First-principles data

According to GGA-PBEsol, BaYZn2Ge2 in P-3m1 has a phonon-limited resistivity at 300 K of 66.7 μΩ cm.